{"formula": "diffusion of Al along the (20-21)[1-210] symmetric tilt GB in hcp Ru", "xc": "RPBE", "remark": "the same calculation in r2SCAN missed its lab check", "Em(Al_Ru–V_Ru) along [1-210] [eV]": 1.11, "Em(Al_Ru–V_Ru) along [10-1-4] [eV]": 2.46}